We ran DFT-r2SCAN on KLaF4 in I4_1/amd and found that its net magnetization is 0.00 μB/atom.

When LiAsF6 in P42/m is calculated with r2SCAN+rVV10, the net magnetization is 0.00 μB/atom.

When B4O5S in P21/m is calculated with r2SCAN+rVV10, the mean atomic volume is 12.2 Å³/atom.

When Al2O3: α-Al2O3 with 1 C and 2 Ga added, and 1 Al and 1 O removed, in charge state −1, structure b02761 is calculated with PBEsol, the E − E_initial is -0.39 eV.

When Bi2ThO4Cl2 in I4/mmm is calculated with DFT-HSE06, the calculated minimum direct energy gap is 4.07 eV.

We ran DFT-PBE on BaRhGa in P4/nmm and found that its formation enthalpy is -0.58 eV atom⁻¹.

We ran r2SCAN+rVV10 on Rb2ZrO3 in Cmcm and found that its net magnetization is 0.00 μB/atom.

We ran DFT-r2SCAN on LuYV2O8 in I-4m2 and found that its net magnetization is 0.00 μB/atom.